Computed values

HfZrO4 (Pc) by AM05 (remark: doubtful: it includes the strain energy of another functional's geometry) -> enthalpy of mixing ΔH_mix from the Pca21 end members HfO2 and ZrO2 0.048 meV atom⁻¹